* ZrO2:Ge (Pca2₁, Ge on 6.25% of cation sites), ε = +2% (biaxial), (001) film, Zr30Ge2O64 SQS supercell, uniform P reversal, spacer and polar layers trading places: DFT (LDA) (remark: not checked against measurements) energy of the switched state relative to the initial state, with the dopant sites unchanged 0.0 meV per formula unit, switched charge density along c divided by two (Ps) 40.1 μC/cm2
* aqueous half-reaction [MoF2(OH)2(H2O)2] + H⁺ + e⁻ ⇌ [MoF2(OH)(H2O)3]: LC-ωPBE-D3(BJ)/SMD//B3LYP-D4 with no outer waters (remark: the same calculation in ωB97M-V/SMD missed its lab check; the method's mean absolute error on like measurements is 0.44 V) standard reduction potential E° versus the standard hydrogen electrode -0.12 V